Computed values

ωB97M-V/SMD//B3LYP-D4 predicts that H3PO4-assisted hydrolysis of the Si–Ge bond in the SiGe cluster model SiH2(OH)-GeH3 in aqueous solution (3 further explicit waters, etchant at 1 mol/L, direct path with no adduct) (remark: this method missed its lab check; ωB97M-V's barriers for Ge and SiGe are far above those from measured etch rates) has a gas-phase electronic term ΔE‡_gas of the Gibbs energy of activation at 25 °C of 93.9 kJ/mol, a ΔΔG‡_solv (continuum model, 25 °C) of -50.2 kJ/mol, a contribution of the zero-point energy change to the free energy of activation at 25 °C of 4.3 kJ/mol, a thermal enthalpy term ΔH‡_therm of the Gibbs energy of activation at 25 °C of -1.2 kJ/mol and a −TΔS‡ at 25 °C of 51.4 kJ/mol.
r2SCAN with a full core hole predicts that an O atom (neighbours Ga at 1.93 Å (which has 4 O), Ga at 2.00 Å (5 O), In at 2.17 Å (5 O), In at 2.46 Å (5 O)) in amorphous In-Ga-Zn-O (In:Ga:Zn = 3:2:1) (defect-free, quenched sample 8, 1 eV broadening, energy scale calibrated to ZnO's measured peak) (remark: such values missed their lab check; a learned potential made the glass) has an O K-edge absorption onset at a cross section of 0.25 Mb of 532.65 eV, a center of mass of the O K-edge XAS spectrum between 528 and 548 eV of 538.22 eV, a location of the 1st of 3 maxima in the O K-edge absorption cross-section of 534.5 eV, a hν at the 2nd of 3 O K-edge absorption maxima of 537.7 eV and an O K-edge photoabsorption peak location (no. 3 of 3) of 546.8 eV.
r2SCAN+rVV10//rev-vdW-DF2 gives Rh(CH2CHCH)* → Rh* + CH2CHCH* on the Rh(100) surface (remark: the same calculation in rev-vdW-DF2 missed its lab check) an activation energy from the adsorbed reactant of 0.27 eV.
DFT (r2SCAN) gives the Mg_{Si} defect in 4H-carborundum (4H polytype, charge 0, C3v symmetry, local vibrational mode: the 3rd highest of 3, mostly of atoms other than the defect's Mg, degenerate, in a phonon gap) (remark: its lab check passed, but had no case like this) a harmonic wavenumber ν̃ of 647 1/cm, a vibrational wavenumber in the harmonic approximation using a cell with 96 sites and a single k point of 647 1/cm and a harmonic vibrational wavenumber after ²⁴Mg → ²⁶Mg substitution of the defect Mg atom of 646 1/cm.
hybrid DFT (HSE06) gives Y/V co-substituted Pca2₁ Hf0.5Zr0.5O2 (Y on 9.38% of cation sites, V on 9.38% of cation sites) (stress-free, one quasi-random Hf13Zr13Y3V3O64 cell, single domain, axis 1 the long one and 3 along the polarization as counted from fluorite) (remark: not checked against measurements; the polar phase is strongly distorted) a C44 of 56 GPa, a C55 of 17 GPa and a C66 of 64 GPa.
RPBE at r2SCAN's lattice predicts that Li_{Be}–H_{i} in wurtzite beryllium monoxide (charge 0, Cs symmetry) has a bond length r(H–O) in the defect centre of 0.977 angstrom, a H···O distance from the defect H atom to the nearest acceptor it points toward of 1.895 angstrom and a bond length r(Li–H) in the defect centre of 1.673 angstrom.
DFT (r2SCAN) gives the C-H pair (interstitial C and interstitial H) in Mo (space group Im-3m) (108-site supercell, 3.06 Å apart, sharing 1 host neighbour, C beside 6 Mo, H beside 4 Mo) a V_rel(pair) − ΣV_rel(isolated defects) of 0.0 Å3, a maximum displacement d_max of the host atoms of 0.37 angstrom, a net Bader charge of carbon of -1.49 e, a minimum C-Mo distance of 1.95 angstrom, a net Bader charge of hydrogen of -0.52 e and a minimum H-Mo distance of 1.82 angstrom.
PBE0-D3(BJ)//ωB97X-D3(BJ) predicts that the gas-phase protolysis Ru(EtCp)(dmpd) + HI → Ru(dmpd)I + EtCpH (EtCpH: 1-ethylcyclopentadiene, dmpd: 2,4-dimethylpentadienyl) (remark: the same calculation in ωB97M-V missed its lab check on activation energies; a structure keeps a stray imaginary mode; a lower saddle may exist) has a Δ‡H at 298 K (singlet PES, referenced to separated reactants) of 138.5 kJ/mol.
r2SCAN+rVV10 predicts that the band of the antisymmetric C-H stretch of CH3 bonded to O (6 modes per cell) at the reacting site after the step Hf-O-H* + Ti(OMe)4 → Hf-O-Ti(OMe)3* + MeOH (earlier: HfCl4 binds at O-H and loses Cl as HCl, then H2O replaces the grafted group's Cl with OH, releasing HCl (three times)) on (101) surface of α-cristobalite SiO2 with 4.9 Q³ silanols/nm² (1.6 nm² cell) (remark: such values missed their lab check in r2SCAN+rVV10; the product may have lower forms) has an intensity-weighted band center in the harmonic approximation of 3080 1/cm, a Morse-corrected vibrational frequency of 2947 1/cm and a ν̃_harm with H replaced by ²H of 2285 1/cm.
optB88-vdW//rev-vdW-DF2 gives SiH2I on Si-precovered (11.8 nm⁻²), Si-terminated TaSi2(10-12) (1.53 nm² cell) (remark: the same calculation in rev-vdW-DF2 missed its lab check on clean surfaces) a ΔE_f (vs. SiH4(g), HI(g), H2(g)) of -1.77 eV and a ΔΔE_ads vs. clean surface (positive = weaker binding) of -0.03 eV.
G0W0@ωB97X-D3(BJ)//ωB97X-D3(BJ) predicts that gaseous AlH(nBu) (name: butylhydridoaluminium) (remark: not checked against measurements) has a binding energy of occupied level 1, counted from the highest, with levels of like energy grouped of 7.3 eV, a binding energy of occupied level 2, counted from the highest, with levels of like energy grouped of 9.7 eV, a binding energy of occupied level 3, counted from the highest, with levels of like energy grouped of 10.1 eV, a binding energy of occupied level 4, counted from the highest, with levels of like energy grouped of 11.9 eV, a binding energy of occupied level 5, counted from the highest, with levels of like energy grouped of 11.9 eV and a binding energy of occupied level 6, counted from the highest, with levels of like energy grouped of 12.0 eV.
r2SCAN+rVV10//rev-vdW-DF2 predicts that Al(N(CH3)2)I(ads) → AlI(ads) + N(CH3)2(ads) on D0₂₃ ZrAl3(110) (Al-terminated) (remark: this method puts whole depositions too far uphill) has a surface reaction energy ΔE, each adsorbate in its own cell of 0.11 eV.
RPBE//rev-vdW-DF2 gives cyclo[CCCH2CH2CCCHCH]_ads → cyclo[CCCH2CHCCCHCH]_ads + H_ads at the iridium (100) surface (remark: not checked against measurements) a surface reaction energy ΔE, each adsorbate in its own cell of 0.04 eV.
r2SCAN+rVV10 predicts that tetragonal (P42/nmc) Hf0.5Zr0.5O2 with Mg on 6.25% of the cation sites and W on 6.25% of the cation sites (stress-free, one quasi-random Hf14Zr14Mg2W2O64 cell) (remark: the tetragonal cell is distorted, and is tetragonal only on average) has a Mg effective coordination number of 5.4, an average bond distance of Mg to its bonded neighbors of 2.109 angstrom, a Hf effective coordination number of 6.4, an average bond distance of Hf to its bonded neighbors of 2.126 angstrom, a Zr effective coordination number of 6.4 and an average bond distance of Zr to its bonded neighbors of 2.135 angstrom.
DFT (r2SCAN) gives H_{i}–O_{i} in c-diindium trioxide (net spin 1 μB at charge 0 and 0 μB at charge -1) (remark: one charge is never the lowest (negative U); such barriers missed their lab check, and real ones can be far lower) a classical electron-capture energy barrier from the crossing of the configuration-coordinate curves, initial charge 0 of 0.03 eV.
hybrid DFT (HSE06) predicts that extra H atom at an interstitial site near the amorphous Al2O3/amorphous SiO2 interface (2.6 Å into the amorphous Al2O3 from interface 1, bonded to 1 O at charge +1, bonded to 2 Al at charge -1) (remark: one site in one model; its depth differs with its charge; this method missed its lab check; includes rebonding) has a ΔQ between the relaxed geometries of charge states +1 and -1 of 13.2 amu^½ Å.
r2SCAN on HSE06 geometries gives the Ru_{C} defect in carbon (space group Fd-3m, #227) (charge +1, spin 1/2, about D2d symmetry, nucleus: Ru with 12 C at 1.82 to 2.58 Å, part of the defect and with the most spin) (remark: not checked against measurements; not a gapped ground state in this method) a ¹⁰¹Ru NQCC (eQV_zz/h) of 104 MHz.
DFT (r2SCAN) gives an O atom (bonded to 2 In, 1 Ga and 1 Zn; 3.24 Å from the defect) at an O vacancy holding one H (charge -1; as H on metal; the missing O was bonded to 1 In and 2 Ga; nearest metals Ga at 1.7 Å, Ga at 1.8 Å, In at 2.4 Å, Zn at 2.8 Å and Zn at 3.2 Å) in InGaZnO4 with an amorphous structure (remark: not checked against measurements; a learned potential made the glass; metals trap two of the electrons, and in HSE06 such forms are almost never as stable as charge +1; without the cell's charged background, about 0.2 eV higher per unit of positive charge; with the core hole its sign may differ) an initial-state O 1s binding energy relative to the average for oxygen in the defect-free film of 0.01 eV and a defect-induced initial-state shift in the O 1s binding energy of the same atom of 0.05 eV.
HISS predicts that H_i near the SiO2/Si0.75Ge0.25(110) interface, Si0.75Ge0.25 strained to Si (1.3 Å into the amorphous SiO2 from interface 1, bonded to 1 O at charge +1, bonded to 1 Si at charge -1, Fermi level at the VBM of Si0.75Ge0.25, against H2 molecules) (remark: one site in one model; its rebonding leaves an atom further out short of a bond; not checked against measurements) has a formation energy, charge state 0 of 1.33 eV and a formation energy, charge state -1 of 1.88 eV.
DFT (r2SCAN) predicts that interstitial He in Pt (space group Fm-3m) (another low site, He next to 6 Pt, 1.97 Å from the nearest ideal Pt site) (remark: run without spin, though r2SCAN would give the crystal moments) has a net Bader charge of helium of -0.10 e and a helium atomic volume V from Bader partitioning of 3.3 Å3.
DD-r2SCAN gives C_{O}–Y_{Zr} in monoclinic zirconium(IV) oxide (space group P21/c, #14) (in its lowest form at each charge) (remark: not checked against measurements) a (+2/0) CTL above the VBM of 3.55 eV, a shift per unit pressure of the (+2/0) defect level measured from the valence band edge, E_T − E_V of 26 meV/GPa and a d(E_C − E_T)/dp, +2/0 level of -24 meV/GPa.
DFT (r2SCAN) gives the Ag_{i} defect in sapphire (aluminum(III) oxide) (net spin 1 μB at charge +2 and 0 μB at charge +1) (remark: the same atoms are lower as another defect; such values missed their lab check) a PL FWHM (0 K, electron capture, initial charge +2) of 0.76 eV.
DFT (r2SCAN) predicts that a Ge dangling bond (backed by three Ge) with added OH near the Al2O3/Ge(001) interface (0.3 Å into the Ge from interface 1, the upper (001) face of Ge against Al2O3) (remark: one site in one model; the passivant also bonds to other atoms; this method missed its lab check) has a d(O-H), q = 0 of 0.966 angstrom, a harmonic O-H stretch wavenumber, charge state 0 of 3742 1/cm, an anharmonic oxygen-hydrogen stretching wavenumber, charge 0 of 3569 1/cm, a harmonic O-D stretch wavenumber at charge state 0 of 2724 1/cm and an O-D local vibrational mode (LVM) frequency with anharmonic correction, charge state 0 of 2632 1/cm.
PBE0-D3(BJ)/SMD//B3LYP-D4 predicts that the SiF3-NHSiH3 + H3O⁺ acid hydrolysis reaction in water (Si–N cleavage, silicon nitride cluster model) (no further explicit waters, etchant at 1 mol/L, associative path) (remark: this method missed its lab check; with so few waters the barrier may be far off; ωB97M-V's Si-N barriers are far below those from measured etch rates) has a Δ‡G at 25 °C (greatest increase from the reactants or any preceding local minimum) of 91.7 kJ/mol and a log10 of the Eyring rate constant per bond (s⁻¹) at 25 °C and 1 M etchant of -3.3.
r2SCAN+rVV10 gives the (0001) surface of hexagonal La2O3, initially bare, after adsorbing 1.7 HF per square nanometre (1.20 nm² cell) (remark: a rebuilt layer, which a real surface needn't reach) a number of severed backbonds in the slab cell of 4.
DFT (r2SCAN) gives an O atom (bonded to 2 In and 1 Ga; 3.12 Å from the defect) at interstitial H (charge -1; as a hydroxyl; nearest metals Ga at 2.5 Å, In at 2.5 Å, In at 2.7 Å, In at 2.7 Å and In at 2.8 Å) in amorphous In-Ga oxide (In:Ga = 1:1) (remark: such values missed their lab check; a learned potential made the glass; it may ionize in a larger cell; metals trap two of the electrons, and in HSE06 such forms are almost never as stable as charge +1; includes a lasting rearrangement of the glass) a ¹⁷O QCC (C_Q) of 5.26 MHz and a quadrupolar asymmetry parameter η_Q of 0.45.
HSE06 on r2SCAN geometries gives an O atom (bonded to 4 Zn; 3.54 Å from the defect) at an O vacancy holding one H (charge +1; as H on metal; the missing O was bonded to 4 Zn; nearest metals Zn at 1.9 Å, Zn at 1.9 Å, Zn at 2.1 Å, Zn at 2.6 Å and Zn at 3.2 Å) in a-InZnO (In:Zn = 1:5) (remark: such values missed their lab check; a learned potential made the glass) a ¹⁷O QCC (C_Q) of -3.43 MHz.
ωB97M-V/SMD//B3LYP-D4 gives the aqueous cleavage of the Si-P bond of SiF3-PH2 (a cluster model of phosphorus-doped silicon) by HF (3 further explicit waters, etchant at 1 mol/L, associative path) (remark: this method missed its lab check) an E_el(INT3, adduct) − E_el(separated reactants) of -115.3 kJ/mol, an electronic energy of the fourth transition state relative to the separated reactants (Si-P breaks and H transfer) of -105.5 kJ/mol and a ΔE_el(separated reactants → product complex) of -143.1 kJ/mol.
binary-encounter-Bethe (BEB) theory on Hartree-Fock orbitals with an ωB97M-V threshold predicts that gaseous VCl3(OtBu) (name: (tert-butoxo)trichlorovanadium) (remark: not checked against measurements; its ionization threshold is unsure) has an electron-impact total ionization cross section (TICS) at 70 eV of 22.6 Å², an electron-impact total ionization cross section (TICS) at 100 eV of 22.3 Å², an electron-impact total ionization cross section (TICS) at 200 eV of 18.0 Å², an electron-impact total ionization cross section (TICS) at 500 eV of 10.7 Å² and an electron-impact total ionization cross section (TICS) at 1000 eV of 6.51 Å².
HISS predicts that V_O near the interface of orthorhombic Hf0.5Zr0.5O2 with its (100) face on amorphous Al2O3 (5.1 Å into the amorphous Al2O3 from interface 1, at a site bonded to 3 Al) (remark: one site in one model; a metastable level in HSE06; the same calculation in HSE06 missed its lab check) has a CTL (+1/0) relative to the o-Hf0.5Zr0.5O2 VBM of 5.22 eV.
LAK on r2SCAN geometries predicts that an In atom (with a share of the trapped electrons; neighbours O at 2.10, 2.21, 2.23 and 2.56 Å; nearest metal Zn at 2.57 Å; 2.73 Å from the defect) at interstitial H (charge -1; as a hydroxyl; nearest metals Zn at 2.4 Å, Zn at 2.4 Å, Zn at 2.4 Å, Ga at 2.6 Å and In at 2.7 Å) in amorphous In-Ga-Zn-O (In:Ga:Zn = 1:3:2) (remark: such values missed their lab check, which had only other elements; a learned potential made the glass; metals trap two of the electrons, and in HSE06 such forms are almost never as stable as charge +1; includes a lasting rearrangement of the glass) has a ¹¹⁵In nuclear quadrupole coupling constant (C_Q) of -433 MHz and a quadrupolar asymmetry parameter η_Q of 0.17.
DFT (r2SCAN) gives an O atom (bonded to 2 In and 2 Zn; 2.98 Å from the defect) at an O vacancy with one H 3.6 Å away (charge -1; as H on metal; the missing O was bonded to 2 In and 2 Zn; the metals nearest to the vacant site are In at 1.8 Å, In at 2.1 Å, Zn at 2.3 Å, Zn at 2.4 Å and In at 3.5 Å) in amorphous In-Ga-Zn-O (In:Ga:Zn = 1:1:4) (remark: such values missed their lab check; a learned potential made the glass; it may ionize in a larger cell; metals trap two of the electrons, and in HSE06 such forms are almost never as stable as charge +1) a ¹⁷O QCC (C_Q) of -1.69 MHz and a quadrupolar asymmetry parameter η_Q of 0.53.